Compound  Symmetry  Case  Method  Remark  Result
WSi2  I4/mmm, tetragonal  free-standing (110) slab, 0.68 nm thick,, thickness: 3 atomic layers, top-side adsorbate: ordered F at 5.6 atoms/nm², temperature: 300 K, transport direction: [1-1-1]  RPBE on rescaled r²SCAN geometries  not checked against measurements  ballistic conductance per width 4.68 G₀/nm; ballistic conductance per cross-sectional area 0.527 ×10¹⁵ S/m²; ratio to the bulk's ballistic conductance per area 3.31; ratio to the bulk's conductivity (at the same constant relaxation time) 1.48; share of the ballistic conductance in the majority spin channel 51 %; ratio to the clean film's ballistic conductance (along the same crystal direction) 0.641
adsorbed CH on Mo(321)  -  -  rev-vdW-DF2  this method missed its lab check  formation energy (against CH4(g) and H2(g)) 0.41 eV
reaction Ti(NH2)CpCl3* → Ti(HCl)Cp(NH)Cl2* on N/Ti-terminated TiN(100)  -  -  optB88-vdW//rev-vdW-DF2  the same calculation in rev-vdW-DF2 missed its lab check; no saddle, and the path may rise further; a reactant or product has no intact minimum  energy of the proposed path's top above the adsorbed reactant 2.39 eV
the reaction SiClF* → SiCl* + F* on Si-terminated NiSi2(111)  -  -  rev-vdW-DF2  this method missed its lab check  activation barrier from the adsorbed reactant 0.63 eV